Simulation summary

Compound & Space group & Functional & Cell volume per atom [Å³ per atom] \\
\hline
tetragonal Au$_{6}$Si & #123 & BEEF-vdW & 18.7 \\